First-principles data

rock-salt LaS [Fm-3m] was studied in PBEsol, where its density of states within about 0.4 eV of the Fermi level equals 0.520 states/eV per atom.
Within PBEsol, Ta₃SnS₆ [P6₃/mcm, hexagonal] ((11-20) in-plane biaxial strain of -1.6%) (remark: doubtful) is found to have a density of states within about 0.4 eV of the Fermi level of 0.256 states/eV per atom.
CuRu₂P₂I₂ [F-43m, cubic] ([111] axis strained uniaxially by -1%) was studied in RPBE, where its density of states within about 0.4 eV of the Fermi level equals 0.432 states/eV per atom.
Within RPBE, ZrTi3Si8 [C222] (+1.5% biaxial strain in the (001) plane, other dimensions held) is found to have a density of states within about 0.4 eV of the Fermi level of 0.374 states/eV per atom.
Within r2SCAN, HfZrNb₂O₈ [P-4m2, tetragonal] ((001) in-plane biaxial strain of -3%) (remark: doubtful) is found to have a density of states within about 0.4 eV of the Fermi level of 0.540 states/eV per atom.
HfRu₅N₆ [P-6m2, hexagonal] was studied in PBEsol, where its density of states within about 0.4 eV of the Fermi level equals 0.496 states/eV per atom.
Within PBEsol, AgPd₆AuSn₄ [C2/m, monoclinic] is found to have a density of states within about 0.4 eV of the Fermi level of 0.343 states/eV per atom.
IrMn [P4/mmm, tetragonal] ((001) in-plane biaxial strain of +1.2%) was studied in LDA, where its density of states within about 0.4 eV of the Fermi level equals 1.007 states/eV per atom, its largest spin moment on one atom equals 1.568 μB, its energy relative to the unstrained cell equals 5.386 meV/atom and its mean in-plane stress, positive in tension equals 6.003 GPa.
Sc₃Fe₂Si₃ [Cmcm, orthorhombic] ([100], [010] shear strain component = +2.25%) was studied in LDA, where its density of states within about 0.4 eV of the Fermi level equals 0.644 states/eV per atom, its energy relative to the unstrained cell equals 2.461 meV/atom and its shear stress equals 2.349 GPa.
Within PBE, PdNi₃Si₈ [Cmmm, orthorhombic] is found to have a density of states within about 0.4 eV of the Fermi level of 0.310 states/eV per atom.
Within PBEsol, ZnNi2O4 [Fd-3m] (no spin) (remark: doubtful) is found to have a density of states within about 0.4 eV of the Fermi level of 0.819 states/eV per atom.
TaWTi₂N₄ [P3m1, trigonal] was studied in vdW-DF-cx, where its density of states within about 0.4 eV of the Fermi level equals 0.398 states/eV per atom.